{"formula": "ordered In0.125Al0.875N", "sg": "Cm", "case": "Sb substituting for Al, ordered-alloy cell, site 2a, N coordination number 4, mean interatomic distance to these N atoms 1.91 Å", "xc": "DD-RSH-CAM", "remark": "a charge may not be stable", "lowest stable charge [e]": -2}
{"formula": "quartz (silicon(IV) oxide)", "sg": "P3_221", "case": "Cr interstitial defect", "xc": "DD-RSH-CAM", "remark": "a lower state may be missing; this method missed its lab check", "lowest stable charge [e]": -4}
{"formula": "molybdenite (molybdenum(IV) sulfide)", "sg": "P6_3/mmc", "case": "Co substituting for Mo", "xc": "r2SCAN+rVV10 with HSE06 band edges", "remark": "this method missed its lab check", "lowest stable charge [e]": -2}
{"formula": "CuAu-ordered Ga0.5Al0.5As", "case": "Ag substituting for Ga, alloy with an ordered atomic arrangement", "xc": "DD-RSH-CAM", "lowest stable charge [e]": -2}
{"formula": "hexagonal indium mononitride", "case": "Cu interstitial defect", "xc": "DD-RSH-CAM", "remark": "a lower state may be missing; this method missed its lab check", "lowest stable charge [e]": 0.00}
{"formula": "zinc-blende Ge0.5Si0.5", "case": "Li substituting for Ge", "xc": "r2SCAN with HSE06 band edges", "remark": "a charge may not be stable", "lowest stable charge [e]": -2}
{"formula": "ordered Hf0.5Zr0.5O2", "sg": "Cmmm", "case": "In substituting for Zr", "xc": "HSE", "remark": "a lower state may be missing; a further charge may be stable; not checked against measurements", "lowest stable charge [e]": -1}
{"formula": "hafnon (hafnium(IV) silicate)", "case": "Ru interstitial defect", "xc": "DD-RSH-CAM", "remark": "a lower state may be missing; the carriers may be the host's own; a charge may not be stable; a further charge may be stable; this method missed its lab check", "lowest stable charge [e]": -4}
{"formula": "alpha-quartz germanium oxide", "sg": "P3_121", "case": "B substituting for Ge", "xc": "HSE", "remark": "not checked against measurements", "lowest stable charge [e]": -1}
{"formula": "diamond-cubic germanium", "case": "substitutional Er", "xc": "HSE", "remark": "this method missed its lab check", "lowest stable charge [e]": -1}
{"formula": "3C-carborundum", "case": "Ni substituting for Si", "xc": "HSE", "remark": "this method missed its lab check", "lowest stable charge [e]": -1}
{"formula": "B-Ta2O5", "sg": "C2/c", "case": "Cu on Ta's site", "xc": "DD-RSH-CAM", "remark": "a further charge may be stable; this method missed its lab check", "lowest stable charge [e]": -3}
{"formula": "rhombohedral germanium(II) telluride", "case": "Ni interstitial defect", "xc": "DD-RSH-CAM", "remark": "a lower state may be missing; a further charge may be stable; this method missed its lab check", "lowest stable charge [e]": 0.00}
{"formula": "wurtzite gallium mononitride", "sg": "P6_3mc", "case": "Ru substituting for Ga", "xc": "DD-RSH-CAM", "remark": "a lower state may be missing; a further charge may be stable", "lowest stable charge [e]": -1}
{"formula": "zinc-blende ZnTe", "case": "Si substituting for Zn", "xc": "DD-RSH-CAM", "remark": "a charge may not be stable", "lowest stable charge [e]": -2}
{"formula": "monoclinic hafnium dioxide", "case": "In substituting for Hf", "xc": "DD-RSH-CAM", "remark": "a charge may not be stable; a further charge may be stable; this method missed its lab check", "lowest stable charge [e]": -3}
{"formula": "ordered Ga0.125Al0.875N", "sg": "Cm", "case": "H substituting for N, at the 4b lattice site of an ordered alloy, surrounded by 3 aluminum and 1 gallium atoms averaging 1.90 Å from the site", "xc": "r2SCAN with HSE06 band edges", "remark": "a charge may not be stable; a further charge may be stable", "lowest stable charge [e]": -2}
{"formula": "sinoite (disilicon dinitride oxide)", "case": "Er substituting for Si", "xc": "DD-RSH-CAM", "remark": "this method missed its lab check", "lowest stable charge [e]": -1}
{"formula": "ferroelectric lithium metatantalate", "sg": "R3c", "case": "Al interstitial defect", "xc": "r2SCAN with HSE06 band edges", "remark": "a lower state may be missing; a further charge may be stable", "lowest stable charge [e]": 1}
{"formula": "rutile tin(IV) oxide", "sg": "P4_2/mnm", "case": "Ti substituting for Sn", "xc": "DD-RSH-CAM", "remark": "this method missed its lab check", "lowest stable charge [e]": 0.00}
{"formula": "diamond cubic elemental silicon", "sg": "Fd-3m", "case": "substitutional Rh", "xc": "r2SCAN with HSE06 band edges", "remark": "a charge may not be stable", "lowest stable charge [e]": -1}
{"formula": "w-aluminium nitride", "case": "As substituting for N", "xc": "r2SCAN with HSE06 band edges", "remark": "a further charge may be stable", "lowest stable charge [e]": 0.00}
{"formula": "cubic boron nitride", "case": "C interstitial defect", "xc": "r2SCAN with HSE06 band edges", "remark": "a lower state may be missing; a charge may not be stable", "lowest stable charge [e]": -2}
{"formula": "orthorhombic germanium(II) selenide", "case": "N substituting for Se", "xc": "DD-RSH-CAM", "remark": "this method missed its lab check", "lowest stable charge [e]": -1}